First-principles data

Within r²SCAN+rVV10, the reaction O-H* + SiH2(NHtBu)2 → O-SiH(NHtBu)2* + H2 (first ligand exchange) on OH-covered a-SiO2 with 4.1 OH sites per nm² (computational cell spanning 1.45 nm^2) (remark: one patch of a glass that a learned potential made) is found to have a calculated E_gap (thin slab, incl. surface states, before reaction) of 6.21 eV, a calculated HOMO–LUMO gap of the thin slab at the TS (including surface states) of 4.08 eV and a calculated final-state band gap E_g of the thin slab (with surface states, without any gas-phase product) of 4.35 eV.
The etch step (*Si)SiHCl2 + HCl(g) → *SiH + SiHCl3(g) (HCl breaking the last Si-Si back bond) on slab of Si(111) whose top-layer atoms are each capped with one H (lateral cell size: 1.15 nm²) was studied in HSE06-D3(BJ)//r²SCAN+rVV10 (remark: its k-points omit Γ, so the gap may be too wide), where its calculated electronic gap of the starting thin slab model, counting surface states equals 1.85 eV, its HOMO level of the slab before the etch step (E_vac = 0) equals -5.57 eV, its energy of the lowest unoccupied state of the initial slab, referenced to vacuum equals -3.72 eV, its calculated HOMO–LUMO gap of the thin slab at the transition state, including surface states equals 1.85 eV, its calculated electronic gap of the thin product slab (surface states included, no gas-phase products present) equals 1.85 eV and its highest occupied energy level of the slab relative to vacuum after the reaction step and removal of any gaseous product equals -5.27 eV.